{"compound": "CaCuZn3", "space_group": "Cmcm", "method": "r2SCAN", "average QTAIM atomic volume of Ca [Å^3]": 14.2, "average QTAIM atomic volume of Cu [Å^3]": 19.4, "average QTAIM atomic volume of Zn [Å^3]": 18.7}
{"compound": "Rb2KAuO2", "space_group": "Pnnm", "method": "HSE06", "calculated minimum vertical gap between the valence and conduction bands [eV]": 3.25, "calculated band gap including spin-orbit coupling [eV]": 3.07, "calculated direct band gap with SOC [eV]": 3.15}